Calculated properties

crystal  system  theory  remark  q(E<sub>F</sub> = E<sub>VBM</sub>), a-Si<sub>3</sub>N<sub>4</sub> [e]  stable charge state at the CBM of amorphous Si<sub>3</sub>N<sub>4</sub> [e]
Si dangling bond (backed by three N) near the interface of SiO2 on Si3N4 (model 2)  at a depth of 2.4 Å in amorphous Si<sub>3</sub>N<sub>4</sub> from interface 2  r2SCAN  one site in one model; shallow levels aren't counted  1  -1